compound & symmetry & case & method & remark & result \\
\hline
a free-standing (101) film of 6 cation layers cut from tetragonal (P42/nmc) Hf0.5Zr0.5O2 & - & indexed on a 3.6 × 3.6 × 5.2 Å cell, Hf and Zr in alternate planes, bare, doped with 1 La for Hf and 1 F for O per 45 Å² cell, dopants in the outermost cation layer & one-shot HSE06 on r2SCAN+rVV10 orbitals and geometries & the same calculation in r2SCAN+rVV10 missed its lab check; the doped film is only metastable; the doped film is only metastable with the dopants in the middle & segregation energy relative to the film center (negative if favorable) -2.061 eV per La \\
Al(CH$_{3}$CH(CH$_{2}$)CH$_{3}$)2(acac)* → Al(CH$_{3}$CH(CH$_{2}$)CH$_{3}$)(acac)* + CH$_{3}$CH(CH$_{2}$)CH$_{3}$* on the Al/Ru-terminated RuAl(110) surface & - & acac: acetylacetonate & harmonic transition-state theory on r2SCAN+rVV10//rev-vdW-DF2 & the same calculation in rev-vdW-DF2 missed its lab check on barriers; the slab's lower magnetic state isn't used & log10 of the forward rate coefficient in s⁻¹ at 200 °C 4.6; log10 of the forward rate coefficient in s⁻¹ at 300 °C 6.0; log10 of the forward rate coefficient in s⁻¹ at 400 °C 7.0; log10 k$_{b}$ (s⁻¹ per site, unit coverages) at 300 °C -1.1; log10 of the reactive sticking probability at 300 °C 0.0 \\
threefold-coordinated Ge site (two Ge neighbors, one O neighbor) with H added to its dangling bond near the GeO$_{2}$/Ge(001) boundary & - & located in Ge, interface 1 at a distance of 0.8 Å & HSE06 & one site in one model; a lower structure may be missing; not checked against measurements & energy change on passivation, with atoms exchanged with H$_{2}$ molecules and the Fermi level at the centre of the germanium band gap (negative if energy is released) -0.60 eV \\
bare (0001) surface of α-Al$_{2}$O$_{3}$ & - & Co atom (bonded to 5 C and Co, and to Al of the surface) of intact adsorbed dicobalt hexacarbonyl tert-butylacetylene, surface coverage 0.73 nm⁻² & HSE06 ΔSCF on r2SCAN+rVV10 geometries & its lab check passed, but had no case like this; its calibration, in a metal, may not carry over; a bond of the surface opens; less sure, as electrons probably drifted into a level that the hole pulls down; less sure for a transition metal in a compound & Co 2p3/2 binding energy (referenced to the vacuum level of the adsorbate-free surface, calibrated to one measured line) 787.08 eV \\
normal spinel MgAl$_{2}$O$_{4}$ & - & Au$_\text{i}$ defect & G0W0 from r2SCAN + r2SCAN relaxation energies & a lower state may be missing; spin-orbit coupling matters here, and is left out; less sure for a partly filled d or f shell; an unsure finite-size correction; the host's gap may be too narrow; not converged with the cell's size; not checked against measurements & transition level ε(3+/2+) measured from the VBM 1.67 eV \\
gaseous CF3CF=CH2 & - & name: 2,3,3,3-tetrafluoropropene & G0W0@ωB97X-D3(BJ)//ωB97X-D3(BJ) & not checked against measurements & E$_{B}$ of occupied level 17 (numbered from the HOMO, degenerate levels grouped) 41.3 eV \\
amorphous Si3N4 with 4.3 F and 4.3 NH per nm² & - & O atom (in C2H3O2; bonded to C; accepting an H bond from N) of reacted acetic acid (split into C2H3O2 (on Si) and H (on N)), coverage 0.86 per nm² & r2SCAN ΔSCF on r2SCAN+rVV10 geometries & its lab check passed, but had no case like this; one small patch, and a learned potential made the glass; the surface is metastable, as it has a lower form; other products may be lower & O 1s binding energy (referenced to the vacuum level of the adsorbate-free surface, calibrated to one measured line) 537.07 eV \\
α-cristobalite SiO$_{2}$(101) at a hydroxyl coverage of 4.9 nm⁻² (one OH per silanol Si) & - & reaction O-AlMeCl* + H2 → O-AlHCl* + CH4 (co-reactant's ligand exchange; following O-H* + AlMe2Cl → O-AlMeCl* + CH4; the grafted Al is bonded to one O and one OH of the surface), 1.63 nm² surface cell & rev-vdW-DF2//r2SCAN+rVV10 & r2SCAN+rVV10 missed its lab check on barriers & transition-state energy above the adsorbed reactants 1.88 eV; relative energy of the TS (separated reactants = 0) 1.81 eV; ΔE‡_rev (adsorbed products → TS) 2.10 eV; largest energy rise from any state to any later state along the reaction coordinate, including product desorption 1.88 eV \\
As-site-doped BAs (F-43m) with 5.7×10²⁰ Te atoms per cm³ (1.56% of that sublattice) & - & without spin-orbit coupling, periodic arrangement of neutral dopant atoms, undoped bulk r2SCAN cell dimensions & TASK on r2SCAN geometries & the same calculation in HSE06 missed its lab check & height of the Fermi level above the valence band top 1.736 eV; m*$_{opt}$ (electrons) 0.315 m_0; unscreened plasma energy ħω_p 1.58 eV \\
hydroxylated monoclinic ZrO2(-111), with 4.5 bridging OH per nm² & - & reaction O-H* + AlCl3 → O-AlCl2* + HCl (first ligand exchange), 1.33 nm² cell & r2SCAN+rVV10 & not checked against measurements; includes a rearrangement of the surface & energy of adsorption of the unreacted species (exothermic taken as negative) -3.72 eV \\
zinc-blende SiGe & #216 & V$_\text{Ge}$-O$_\text{i}$ associate, an ordered alloy, charge 0, C2v symmetry, local vibrational mode: the 5th highest of 5, in a phonon gap & r2SCAN & its lab check passed, but had no case like this & harmonic frequency ω 255 cm-1 \\
amorphous In-Zn-O with In:Zn = 1:5 & - & O atom (bonded to 3 In and 1 Zn; 3.55 Å from the defect) at an O vacancy (charge 0; the missing O was bonded to 1 In and 3 Zn; nearest metals Zn at 1.7 Å, In at 1.8 Å, Zn at 2.1 Å, Zn at 2.2 Å and Zn at 3.2 Å) & r2SCAN & not checked against measurements; a learned potential made the glass; includes a lasting rearrangement of the glass; with the core hole its sign may differ & initial-state O 1s core-level binding energy shift relative to the O average in the defect-free film 0.23 eV; O 1s binding energy shift in the initial-state approximation, relative to the same atom without the defect 0.12 eV \\